compound, case, theory, remark, result
reaction of H3O⁺(aq) with the WO3 model cluster WO2(OH)-OWO2OH that hydrolyzes the W–O bond, "no extra explicit H2O, [etchant] = 1 M, hydrolytic pathway", ωB97M-V/SMD//B3LYP-D4, "this method missed its lab check; includes the metal's uptake of water; the metal may hold too few waters; with so few waters the separated reactants lie too high, so the etchant seems too reactive; forms with a further bridge, which can be much lower, were left out", Gibbs energy of the reactant complex relative to the separated reactants (25 °C) -9.1 kJ/mol; Gibbs energy of the product complex relative to the separated reactants (25 °C) 23.7 kJ/mol
the aqueous oxidation of the Si-Si bond of SiH2(SiH3)-SiH3 (a cluster model of silicon) by HO2⁻, "no further explicit waters, etchant at 1 mol/L, multistep oxidation", ωB97M-V/SMD//B3LYP-D4, "this method missed its lab check; with so few waters the separated reactants lie too high, so the etchant seems too reactive", "Gibbs energy of the reactant complex relative to the separated reactants (25 °C) 22.6 kJ/mol; Gibbs energy of the first intermediate relative to the separated reactants (with the bond whole, 25 °C) -9.8 kJ/mol; Gibbs energy of the second transition state relative to the separated reactants (Si-O forms and Si-O breaks, 25 °C) 19.7 kJ/mol; Gibbs energy of the second intermediate relative to the separated reactants (adduct, 25 °C) -8.5 kJ/mol; Gibbs energy of the third transition state relative to the separated reactants (Si-O forms, Si-Si breaks and O-O breaks, 25 °C) 20.7 kJ/mol; Gibbs energy of the product complex relative to the separated reactants (25 °C) -510.0 kJ/mol"
aqueous Ti-O scission with HF as the etching species (Ti(OH)3-OTi(OH)3 cluster for TiO2), "explicit solvation by 6 further H2O, 1 mol dm⁻³ etchant, mechanism in which the metal first coordinates the new ligand", ωB97M-V/SMD//B3LYP-D4, "this method missed its lab check; includes the metal's uptake of water; the metal may hold too few waters; forms with a further bridge, which can be much lower, were left out", "Gibbs energy of the reactant complex relative to the separated reactants (25 °C) -25.6 kJ/mol; Gibbs energy of the first transition state relative to the separated reactants (Ti-F forms, 25 °C) 4.1 kJ/mol; Gibbs energy of the intermediate relative to the separated reactants (with the bond whole and a new group other than water on the metal, 25 °C) -51.4 kJ/mol; Gibbs energy of the second transition state relative to the separated reactants (Ti-O breaks, 25 °C) -12.8 kJ/mol; Gibbs energy of the product complex relative to the separated reactants (25 °C) -17.7 kJ/mol"
"cluster-model (Si10, H-capped, (111)-like) corner SiH-Si bond under oxidation by H2O2 with HCl in aqueous solution", "3 additional explicit water molecules, 1 M preassociated etchant, single-step oxidation", r2SCAN-D4/SMD//B3LYP-D4, this method missed its lab check, "Gibbs energy of the reactant complex relative to the separated reactants (25 °C) 34.3 kJ/mol; Gibbs energy of the transition state relative to the separated reactants (2 Si-O bonds form, Si-Si breaks, O-O breaks and 2 H transfers, 25 °C) 103.8 kJ/mol; Gibbs energy of the product complex relative to the separated reactants (25 °C) -429.6 kJ/mol"
the aqueous cleavage of the Si-C bond of Si(OH)F2-CH2SiH3 (a cluster model of SiC or SiCO) by two HF, "3 further explicit waters, etchant at 1 mol/L, its parts already together, associative path", LC-ωPBE-D3(BJ)/SMD//B3LYP-D4, this method missed its lab check, "Gibbs energy of the reactant complex relative to the separated reactants (25 °C) 28.7 kJ/mol; Gibbs energy of the first transition state relative to the separated reactants (Si-F forms and 4 H transfers, 25 °C) 48.9 kJ/mol; Gibbs energy of the first intermediate relative to the separated reactants (adduct, 25 °C) 27.8 kJ/mol; Gibbs energy of the second transition state relative to the separated reactants (Si-F forms and H transfer, 25 °C) 56.4 kJ/mol; Gibbs energy of the second intermediate relative to the separated reactants (adduct, 25 °C) 44.1 kJ/mol; Gibbs energy of the third transition state relative to the separated reactants (Si-C breaks and 3 H transfers, 25 °C) 142.0 kJ/mol"
aqueous cleavage of the Si-H bond of Si-H on the dimer of a nine-atom cage cut from Si(100) and capped with H (a cluster model of silicon) by NH2O⁻, "explicit solvation by 3 further H2O, 1 mol dm⁻³ etchant, by an associative mechanism", LC-ωPBE-D3(BJ)/SMD//B3LYP-D4, this method missed its lab check, "Gibbs energy of the reactant complex relative to the separated reactants (25 °C) 23.3 kJ/mol; Gibbs energy of the first transition state relative to the separated reactants (Si-O forms, 25 °C) 31.0 kJ/mol; Gibbs energy of the intermediate relative to the separated reactants (adduct, 25 °C) 18.8 kJ/mol; Gibbs energy of the second transition state relative to the separated reactants (Si-H breaks and H transfer, 25 °C) 83.4 kJ/mol; Gibbs energy of the product complex relative to the separated reactants (25 °C) -30.6 kJ/mol"
the aqueous oxidation of the Al-As bond of Al(OH)2(H2O)-AsH2 (a cluster model of AlAs) by Br2, "3 further explicit waters, etchant at 1 mol/L, multistep oxidation", LC-ωPBE-D3(BJ)/SMD//B3LYP-D4, this method missed its lab check; includes the metal's uptake of water; the metal may hold too few waters, "Gibbs energy of the reactant complex relative to the separated reactants (25 °C) 1.3 kJ/mol; Gibbs energy of the first intermediate relative to the separated reactants (with the bond whole and no new group other than water on the metal after the oxidant has split, 25 °C) -212.8 kJ/mol; Gibbs energy of the second intermediate relative to the separated reactants (with the bond whole and no new group other than water on the metal after the oxidant has split, 25 °C) -212.3 kJ/mol; Gibbs energy of the third transition state relative to the separated reactants (Al-As breaks, 25 °C) -209.3 kJ/mol; Gibbs energy of the product complex relative to the separated reactants (25 °C) -275.6 kJ/mol"
aqueous cleavage of the Sn-O bond of Sn(CH3)2(OH)-OSn(OH)2CH3 (a cluster model of a tin-oxo resist) by HF with H3O⁺, "3 extra explicit H2O, [preassociated etchant] = 1 M, via initial coordination of the entering group to the metal", PBE0-D3(BJ)/SMD//B3LYP-D4, "this method missed its lab check; includes the metal's uptake of water; the metal may hold too few waters; forms with a further bridge, which can be much lower, were left out", "Gibbs energy of the reactant complex relative to the separated reactants (25 °C) -53.6 kJ/mol; Gibbs energy of the first transition state relative to the separated reactants (Sn-F forms and H transfer, 25 °C) -25.7 kJ/mol; Gibbs energy of the intermediate relative to the separated reactants (with the bond whole and a new group other than water on the metal, 25 °C) -65.7 kJ/mol; Gibbs energy of the second transition state relative to the separated reactants (Sn-O forms and Sn-O breaks, 25 °C) -22.3 kJ/mol; Gibbs energy of the product complex relative to the separated reactants (25 °C) -48.1 kJ/mol"